DFT results

When Zr2TiSnS6Se2 [Cm] is calculated with DFT-r2SCAN, the mean density of states in a window of roughly ±0.4 eV centred on E_F is 0.121 states/eV per atom.
We ran DFT (LDA) on La₅YAu₄Cd₂ [I4mm] (on the lattice of La5YAu4Zn2) and found that its mean density of states in a window of roughly ±0.4 eV centred on E_F is 0.938 states/eV per atom.
We ran optB86b-vdW on La₅YAu₄In₂ [I4mm] (on the lattice of La5YAu4Ag2) (remark: doubtful: the average over energy may be far from the value at the Fermi level itself, and can even change the other way) and found that its mean density of states in a window of roughly ±0.4 eV centred on E_F is 0.893 states/eV per atom.
We ran DFT (LDA) on CrIr [P4/mmm] and found that its mean density of states in a window of roughly ±0.4 eV centred on E_F is 1.068 states/eV per atom.
We ran DFT-HSE06 on CoFe [R3̄m] and found that its mean density of states in a window of roughly ±0.4 eV centred on E_F is 0.140 states/eV per atom, its spin polarisation of the electronic states near the Fermi level is 64.69 %, its highest Γ-point phonon frequency of the simulation cell is 275.4 1/cm and its maximum local spin moment is 3.337 μ_B. When CoFe (CuZn type, Pm-3m) is measured, the ordered moment is 3 μB (for Fe, ordered state).
When CuAgMnSbS₄ [I4̄] is calculated with r2SCAN+rVV10, the mean density of states in a window of roughly ±0.4 eV centred on E_F is 0.262 states/eV per atom, the spin polarisation of the electronic states near the Fermi level is 29.64 % and the maximum local spin moment is 4.180 μ_B.
When L10 IrMn [P4/mmm] is calculated with DFT-PBEsol, the mean density of states in a window of roughly ±0.4 eV centred on E_F is 0.974 states/eV per atom and the maximum local spin moment is 2.006 μ_B.
We ran MS2 on Nb₃Fe₂Pd [P4/mmm] and found that its mean density of states in a window of roughly ±0.4 eV centred on E_F is 0.865 states/eV per atom, its spin polarisation of the electronic states near the Fermi level is 32.27 % and its maximum local spin moment is 1.394 μ_B.
When SrCdIn [Imm2] is calculated with DFT-PBEsol, the mean density of states in a window of roughly ±0.4 eV centred on E_F is 0.446 states/eV per atom and the highest Γ-point phonon frequency of the simulation cell is 151.0 1/cm.
We ran DFT-PBEsol on AgTlSe2 [C2/m] and found that its mean density of states in a window of roughly ±0.4 eV centred on E_F is 0.549 states/eV per atom.
When Zr₃Zn₂In [P4/mmm] is calculated with DFT-PBEsol, the mean density of states in a window of roughly ±0.4 eV centred on E_F is 0.796 states/eV per atom.
We ran DFT-PBEsol on Zr3Sc3Ru2Pd4 [I4/mmm] (+1.6% biaxial strain in the (110) plane) and found that its mean density of states in a window of roughly ±0.4 eV centred on E_F is 0.696 states/eV per atom and its average in-plane stress (tensile positive) is 3.502 GPa.
We ran DFT-HSE06 on TaW2Nb [Immm] and found that its mean density of states in a window of roughly ±0.4 eV centred on E_F is 0.649 states/eV per atom and its highest Γ-point phonon frequency of the simulation cell is 260.8 1/cm.
When RuCuAl₄ [P4/mcc] is calculated with DFT-r2SCAN (remark: doubtful), the mean density of states in a window of roughly ±0.4 eV centred on E_F is 0.435 states/eV per atom.
When CuAu-I-type MnPd (-2.25% uniaxial strain along [110]) is calculated with HSE12s, the mean density of states in a window of roughly ±0.4 eV centred on E_F is 0.324 states/eV per atom, the highest Γ-point phonon frequency of the simulation cell is 209.3 1/cm, the maximum local spin moment is 4.637 μ_B, the energy difference ΔE with respect to the unstrained lattice is 3.791 meV per atom and the uniaxial stress σ (positive in tension) is -3.393 GPa. In experiments on unstrained MnPd (CuAuI type, P4/mmm), the ordered moment is 4.4 μB (for Mn, 298 K, neutron diffraction).
We ran SCAN+rVV10 on Pd2SO [Fmmm] and found that its mean density of states in a window of roughly ±0.4 eV centred on E_F is 0.211 states/eV per atom.
When ordered Ba₀.₅Ca₂.₅GaO [I4/mmm] is calculated with DFT-HSE06, the mean density of states in a window of roughly ±0.4 eV centred on E_F is 0.352 states/eV per atom and the highest Γ-point phonon frequency of the simulation cell is 337.2 1/cm.
When BaRu₂O₆ [P3̄1m] is calculated with DFT-HSE06, the mean density of states in a window of roughly ±0.4 eV centred on E_F is 0.391 states/eV per atom.
We ran DFT-r2SCAN on BaPtSn₂Si [I4mm] and found that its mean density of states in a window of roughly ±0.4 eV centred on E_F is 0.304 states/eV per atom, its highest Γ-point phonon frequency of the simulation cell is 313.6 1/cm and its BaPtSn₃–BaPtSi₃ mixing energy (I4mm endmembers as reference) is 21.29 meV per atom.
When In₃Pt₂ [C2/m] is calculated with vdW-DF2, the mean density of states in a window of roughly ±0.4 eV centred on E_F is 0.265 states/eV per atom.
When TiC [I4/mmm] is calculated with HSEsol, the mean density of states in a window of roughly ±0.4 eV centred on E_F is 0.100 states/eV per atom and the highest Γ-point phonon frequency of the simulation cell is 635.5 1/cm.
When ZrOs [R3̄m] is calculated with DFT-r2SCAN, the mean density of states in a window of roughly ±0.4 eV centred on E_F is 0.192 states/eV per atom.
When SrCaNi2C2 [Fmmm] is calculated with DFT-r2SCAN, the mean density of states in a window of roughly ±0.4 eV centred on E_F is 0.407 states/eV per atom, the highest Γ-point phonon frequency of the simulation cell is 794.6 1/cm and the CaNiC–SrNiC mixing energy (P42/mmc endmembers as reference) is 11.75 meV per atom.
We ran optB88-vdW on Pt4SSe7 [P3m1] and found that its mean density of states in a window of roughly ±0.4 eV centred on E_F is 0.225 states/eV per atom.